Computed values

Crystal  Case  Method  Remark  E − E$_{ref}$ (ref.: bulk monoclinic P21/c with isolated H$_{2}$O at 0 K) [meV per cation]
T-phase (P42/nmc) ZrO$_{2}$ (001) film with 6 layers of metal ions and vacuum on both sides  indexed on a 3.6 × 3.6 × 5.2 Å cell, with 4 H2O taken up on each face per 26 Å² cell  HSE06 on r²SCAN+rVV10 geometries  not checked against measurements; it may have no barrier to the lower form; only metastable  -36.9
vacuum-separated HfO$_{2}$ (111) slab containing 5 cation layers and constructed from the monoclinic structure (space group P21/c)  with 4 H2O taken up on each face per 49 Å² cell  r²SCAN on r²SCAN+rVV10 geometries  not checked against measurements  -57.9
a free-standing (110) film of 6 cation layers cut from tetragonal (P42/nmc) Hf0.5Zr0.5O2  indexed on a 3.6 × 3.6 × 5.2 Å cell, Hf and Zr in alternate planes, with 1 H2O taken up on each face per 26 Å² cell  LDA on r²SCAN+rVV10 geometries  not checked against measurements; it may have no barrier to the lower form; only metastable  272.4